| Compound | Space group | Case | Method | Remark | Result |
|---|---|---|---|---|---|
| theta-tantalum(III) nitride | - | V$_{\mathrm{Ta}}$-mediated Sn$_{\mathrm{Ta}}$ diffusion, path: the lowest for long-range travel | r2SCAN | a rival form or path lies close; not checked against measurements | pressure derivative of the migration barrier, dE_m/dP 2.6 Å^3; strain derivative of the migration barrier for biaxial strain in the (001) plane (tensile positive) -121 meV/%; minimum strain derivative of the migration barrier over orientations, uniaxial stress along [100] (tensile strain positive) -112 meV/%; (∂E$_m$/∂ε)_max over orientations, uniaxial stress along [100], tension positive 68 meV/% |
| zirconium disilicide | Cmcm, No. 63 | - | PBEsol on rescaled r2SCAN geometries | not checked against measurements | area-normalised bulk conductance in the ballistic limit ([1$\bar{1}$0] direction, 300 K) 0.242 ×10¹⁵ S/m² |
| CaMgSi$_2$O$_6$ with an amorphous structure | - | reaction Si-O + NH3 → Si-NH2 + H-O of one molecule with one Si-O bond, in the product, attacked Si[4O] on a representative 1.68 Å bond, leaving O[2Si, 1Ca] at 89° and 124° to the bond | r2SCAN+rVV10 | a learned potential made the glass; other bonds change too | Bader charge on Si at the site of attack 3.18 e; Bader charge q(O) of the leaving atom -1.47 e; AIM charge on the nitrogen atom from the reactant molecule -1.67 e; Bader charge of the transferred hydrogen 0.62 e |
| rock salt GaN with Ca on 16.7% of the cation sites and Sn on 16.7% of the cation sites | - | stress-free, one quasi-random Ga32Ca8Sn8N48 cell | PBEsol | the same calculation in r2SCAN+rVV10 missed its lab check | energy above the wurtzite phase 430.5 meV per formula unit |
| Si(100)-(2×1) with every dimer capped by one NH$_2$ and one H, the NH$_2$ groups aligned on one side of the row | - | F atom (bonded to Si of the surface; one of 2 alike) of reacted SF6 (split into F4S (with no bond to the surface) and 2 × F (on Si)), adsorption density 0.85 nm⁻² | r2SCAN ΔSCF on r2SCAN+rVV10 geometries | not checked against measurements; other products may be lower | F 1s binding energy shift relative to F bonded to S in gas-phase SF$_6$ -4.99 eV; initial-state contribution to the F 1s core-level shift relative to F bonded to S in gas-phase SF$_6$ -2.68 eV; F 1s BE shift due to final-state effects, referenced to F bound to S in SF$_6$ vapor -2.31 eV |
| amorphous Nb2O5 | - | reaction Nb-O + NH3 → Nb-NH2 + H-O of one molecule with one Nb-O bond, at the bond with the lowest transition state found | r2SCAN+rVV10 | barely checked against measurements; a learned potential made the glass; probably about 0.2 eV too low, to judge by coupled cluster on molecules; the search is unsure in glasses with a metal | E$_{act}$ with respect to the molecule's most favorable state next to the bond 1.20 eV |
| bare C54-TiSi2(001) | - | O atom (bonded to C, and to Ti of the surface) of intact adsorbed Mo(CO)6, coverage 0.64 per nm² | r2SCAN on r2SCAN+rVV10 geometries | the thin slab distorts; the surface is metastable, as it has a lower form; at best metastable, as a reacted form is lower | Bader charge on O in the ground state -1.24 e; O Bader charge (core-hole state, incl. hole charge) -0.79 e; ΔN$_{Bader}$ of the adsorbate (core-hole state minus ground state, overestimates charge transfer) 0.76 |
| bimolecular gas-phase exchange InF$_3$ + In(CH$_3$)$_3$ → In(CH$_3$)F$_2$ + In(CH$_3$)$_2$F | - | - | PW6B95-D3(BJ)//ωB97X-D3(BJ) | not checked against measurements | Δ$_r$H(298 K) -91.3 kJ mol⁻¹ |
| single Au adatom on the Cu(110) surface | - | - | transition-state theory on RPBE with r2SCAN+rVV10's prefactor | the same calculation in r2SCAN+rVV10 missed its lab check on barriers | hopping rate per path in the second easiest direction at 25 °C 0.12 s⁻¹; hopping rate per path in the second easiest direction at 100 °C 55 s⁻¹; hopping rate per path in the second easiest direction at 250 °C 60000 s⁻¹; hopping rate per path in the second easiest direction at 400 °C 2.9e+06 s⁻¹ |
| gaseous GeMe3(NiPr2) | - | name: (diisopropylamino)trimethylgermane | G0W0@ωB97X-D3(BJ)//ωB97X-D3(BJ) | - | vertical ionization energy from occupied level 13 (counted from the HOMO, degenerate levels as one) 15.9 eV; vertical ionization energy from occupied level 14 (counted from the HOMO, degenerate levels as one) 16.5 eV; vertical ionization energy from occupied level 15 (counted from the HOMO, degenerate levels as one) 18.2 eV; vertical ionization energy from occupied level 16 (counted from the HOMO, degenerate levels as one) 19.6 eV |
| ferroelectric orthorhombic hafnium(IV) oxide | - | defect pair of tantalum at the hafnium position and nitrogen at the oxygen position, charge +1, spin 1/2, on the O site with 3 Hf at a mean 2.10 Å, about C1 symmetry, nucleus: N with 1 Ta at 2.00 Å and 2 Hf at 2.25 to 2.26 Å, part of the defect and with the most spin | PBEsol on HSE06 geometries | the electron may be partly the host's own | isotropic ¹⁴N hfcc 16.2 MHz; ¹⁴N anisotropic hyperfine constant b (A∥ = a + 2b) 32.6 MHz; ¹⁴N NQCC 5.13 MHz; local spin population from Voronoi analysis 0.731 electrons |
| H$_2$(ad) on a Mo(110) slab preloaded with 2.3 C5H4Et groups per nm² | - | surface cell area 1.75 nm² | rev-vdW-DF2 | this method missed its lab check on clean surfaces; an adsorbed state may be short-lived; it may split as it lands | adsorbate binding energy (negative = attractive) -0.16 eV |
| H$_2$O$_2$ adsorbed on the (111) face of rhodium already covered with 1.9 cyclopentadienyl ligands per square nanometer | - | surface cell area 1.57 nm² | r2SCAN+rVV10//rev-vdW-DF2 | the same calculation in rev-vdW-DF2 missed its lab check on clean surfaces; the slab's lower magnetic state isn't used | adsorbate binding energy (negative = attractive) -0.85 eV |
| ordered Ga$_{0.5}$Al$_{0.5}$Sb | P$\bar{4}$m2, No. 115 | manganese at the gallium position, ordered structure, atoms exchanged with the bulk elements | rev-vdW-DF2 with HSE06 band edges | not checked against measurements | formation energy (E$_F$ = E$_g$/2) 1.18 eV; q minimizing the formation energy E$_f$(q) at E$_F$ = E$_g$/2 above the VBM -1 e |
| adsorbed CH$_3$N → adsorbed CH$_3$ + adsorbed N on η2-CuAl(001) with Al/Cu termination, lattice axes labelled so that b < c < a | - | - | harmonic transition-state theory on optB88-vdW//rev-vdW-DF2 | the same calculation in rev-vdW-DF2 missed its lab check on barriers | log10(k$_1$/s⁻¹), forward step, T = 200 °C -5.7; log10(k$_1$/s⁻¹), forward step, T = 300 °C -2.2; log10(k$_1$/s⁻¹), forward step, T = 400 °C 0.2; log10 of the reverse rate coefficient in s⁻¹ per surface site at 300 °C, for unit coverages of the reacting species -5.4 |
| oxygen vacancy near the interface of germanium (001) with SiO$_2$ | - | mixed Ge/Si coordination (1 Ge, 1 Si), 0.7 Å inside a-SiO$_2$ from interface 2 | HSE06 | one site in one model; shallow levels aren't counted | single stable charge state over the full range of E$_F$ in the Ge gap 0.00 e |
| gaseous SeMe(NEt2) | - | name: (diethylamido)(methyl)selenium | binary-encounter-Bethe (BEB) theory on Hartree-Fock orbitals with an ωB97M-V threshold | not checked against measurements | peak position of the electron-impact ionization cross section 72 eV |
| slab of GaN(0001) passivated with NH$_2$ on ¾ of its uppermost Ga atoms and NH$_3$ on the remaining ¼ | - | etch step *Ga + *NH2 + HF(g) + H2O(g) → *Ga-F + H2O(g) + NH3(g) (HF turning NH2 into NH3, with H2O as the proton's relay), 1.05 nm² surface cell | HSE06-D3(BJ)//r2SCAN+rVV10 | not checked against measurements; the polar slab has an unscreened field | forward barrier measured from an intermediate 1.46 eV; energy of the TS referenced to the separated reactants 0.16 eV; reverse barrier height referenced to an intermediate 0.77 eV |
| (101) surface of α-cristobalite SiO$_2$ with 4.9 Q³ silanols/nm² | - | band of the O-H stretch of weakly hydrogen-bonded OH bonded to Hf (one mode per cell) at the reacting site before the step O-Hf(C5H5)(OH)2* + H2O → O-Hf(OH)3* + CpH (earlier: HfCp(NMe2)3 binds at O-H and loses NMe2 as HNMe2, then H2O replaces the grafted group's NMe2 with OH, releasing HNMe2 (twice)), cell area 1.6 nm² | r2SCAN+rVV10 | - | mean length of the bonds involved in the stretch 0.968 Å; Cartesian harmonic force constant k coupling the two atoms along their bond 47.1 eV/Å²; H-bond length d(H···O) 2.26 Å |
| WF$_6$ on the fluorinated (0001) surface of wurtzite ZnO, bridging F density 5.6 nm⁻² | - | coverage 0.92 per nm², reacted: split into WF5 (on O and Zn) and F (on Zn), 1 W-F bond opened | ωB97M-V//r2SCAN+rVV10 | not checked against measurements; the slab has an unscreened polarization field; other products may be lower | adsorption energy with surface reaction, referenced to the gas-phase molecule (exothermic negative) -2.05 eV |
| amorphous In-Ga-Zn-O (In:Ga:Zn = 3:2:1) | - | O atom (bonded to 3 In and 1 Zn; 3.59 Å from the defect) at an O vacancy (charge +2; the missing O was bonded to 1 Ga and 3 Zn; nearest metals Zn at 2.4 Å, Zn at 2.5 Å, Zn at 2.6 Å, Ga at 2.7 Å and In at 3.1 Å) | r2SCAN | such values missed their lab check; a learned potential made the glass | oxygen-17 quadrupolar coupling C_Q 2.20 MHz; quadrupolar asymmetry 0.85 |
| Co(PF$_3$)$_4$(ads) on (Co,Si)-terminated CoSi(100) with P preadsorbed at 5.1 nm⁻² | - | surface cell area 1.56 nm² | r2SCAN+rVV10//rev-vdW-DF2 | the same calculation in rev-vdW-DF2 missed its lab check on clean surfaces; the surface itself rearranges; an adsorbed state may be short-lived; the slab's lower magnetic state isn't used; it binds differently on the clean surface | change in adsorption energy relative to the clean surface (positive = weaker binding) 0.88 eV |
| β-Si3N4(0001) with 6.0 NH2 and 6.0 NH per nm² | - | band of the C-C stretch of CH bonded to two C and Hf (mixed with the bend of CH bonded to two C and Hf; C-C stretch of CH3 bonded to C; the highest in wavenumber of 3 such; one mode per cell) at the reacting site after the step N-H* + Hf(MeCp)2Me(OMe) → N-Hf(MeCp)2(OMe)* + CH4, 1.5 nm² cell | PBEsol | such values missed their lab check in r2SCAN+rVV10; the product may have lower forms | harmonic frequency ω 1496 cm⁻¹ |
| zincblende Si$_{0.5}$Ge$_{0.5}$ | F$\bar{4}$3m, No. 216 | manganese interstitial defect, an ordered alloy, charge 0, spin 3/2, about C3v symmetry, nucleus: Si with 4 Ge at 2.39 to 2.48 Å and 1 Mn at 2.45 Å, 2.45 Å from the atom with the most spin, mean of 3 alike | r2SCAN on HSE06 geometries | the ground state is unsure; the isotropic part lacks core polarization | isotropic HFCC of ²⁹Si 18.5 MHz; ²⁹Si anisotropic hyperfine parameter b (with A∥ = a + 2b) 1.97 MHz |